With optB88-vdW, we obtain for NbSi (Cmmm) a formation enthalpy of -0.24 eV per atom.
Calculations on ZrNb2SiC4 (P3m1) with PBEsol yield a formation enthalpy of 0.02 eV per atom.
Calculations on NbCo3Si5 (I-4m2) with PET-OMat-S (machine-learned potential) yield a formation enthalpy of -0.43 eV per atom.
Calculations on KAgCl3 (R-3c) with r²SCAN yield a formation enthalpy of -1.25 eV per atom.
Calculations on ScInO3 (P2/m) with GAM yield a formation enthalpy of -2.03 eV per atom.
Calculations on TaRh2 (Immm) with AM05 (remark: doubtful: it includes the strain energy of another functional's geometry) yield a formation enthalpy of -0.41 eV per atom.
Calculations on NiAg2Sn4 (C2/m) with PBEsol yield a formation enthalpy of -0.11 eV per atom.
With r²SCAN, we obtain for TaNbNi4 (P-3m1) a formation enthalpy of -0.20 eV per atom.
With MS-PBEl, we obtain for TaCoNi2Al4 (P4/mmm) (remark: doubtful: it includes the strain energy of another functional's geometry) a formation enthalpy of -0.44 eV per atom.
With PET-OMat-S (machine-learned potential), we obtain for MnCu5 (Cmmm) a formation enthalpy of 0.05 eV per atom.
Calculations on Co6Al5Si (Cmmm) with HSE06 (remark: doubtful) yield a formation enthalpy of -0.49 eV per atom.
Calculations on Ba5As2OTe (P4/mmm) with HSE06 yield a formation enthalpy of -1.70 eV per atom.
With PET-OMat-S (machine-learned potential), we obtain for Cu4CdHgSn2Se4Te4 (Amm2) a formation enthalpy of -0.25 eV per atom.
With HSE06, we obtain for MgIr2Si2 (Pmmn) (remark: doubtful: it includes the strain energy of another functional's geometry) a formation enthalpy of -0.66 eV per atom.
With LAK, we obtain for AgCd2GaSe4 (Pm) a formation enthalpy of -0.63 eV per atom.
With LDA, we obtain for Mg2Cd2SSe3 (P3m1) a formation enthalpy of -0.93 eV per atom.